Experimentally, Al (Fm-3m) has a cohesive energy of 3.36 eV per atom (fcc). aluminum [Fm3̄m] was studied in rev-vdW-DF2, where its cohesive energy equals 3.35 eV/atom.
Experimentally, Hf (α, A3, P63/mmc) has a cohesive energy of 148 kcal/mol (heat of sublimation at 298 K). Hf [P63/mmc] was studied in PBEsol, where its cohesive energy equals 7.06 eV/atom.
In the lab, Rh (Fm-3m) shows a cohesive energy of 5.78 eV per atom (fcc). Within r2SCAN+rVV10, rhodium metal [Fm3̄m] is found to have a cohesive energy of 5.79 eV/atom.
Experiment gives Re (hexagonal close-packed, P63/mmc) a cohesive energy of 791 kJ/mol (enthalpy of sublimation). Re [P63/mmc] was studied in rev-vdW-DF2, where its cohesive energy equals 8.08 eV/atom.
Measurements on Os (P63/mmc) find a cohesive energy of 8.1 eV per atom (298 K). Os [P63/mmc] was studied in RPBE, where its cohesive energy equals 7.59 eV/atom.
As measured, Cu (Fm-3m) has a cohesive energy of 3.5 eV per atom (0 K). Cu [Fm-3m] was studied in RPBE, where its cohesive energy equals 3.04 eV/atom.